Crystal; Symmetry; Case; Functional; Remark; Result
alpha-quartz SiO2; P3221, No. 154; p-type carriers; PBEsol on HSE06 bands + spin-orbit coupling; At their thermal speed the carriers would travel less than 0.5 nm between collisions, so transport in bands, which the calculation assumes, doesn't hold; "drift mobility at 300 K 1.8 cm²/(V s); weighted mobility at 300 K 63 cm²/(V s); diffusion coefficient at 300 K 0.047 cm²/s; momentum relaxation time at 300 K 4.7 fs; acoustic branches share of resistance to nearest 5 percent 20; conductivity mass at 300 K 4.6 m_e"
A-type Y2O3; -; mobile electrons; PBEsol on HSE06 bands; -; "drift mobility at 300 K (a) 38 cm²/(V s); drift mobility at 300 K (c) 29 cm²/(V s)"
zinc-blende CdTe; F-43m; electrons; PBEsol on HSE06 bands + spin-orbit coupling; -; "drift mobility at 300 K 1600 cm²/(V s); weighted mobility at 300 K 50 cm²/(V s); diffusion coefficient at 300 K 41 cm²/s; momentum relaxation time at 300 K 99 fs; acoustic branches share of resistance to nearest 5 percent 0.00; conductivity mass at 300 K 0.11 m_e"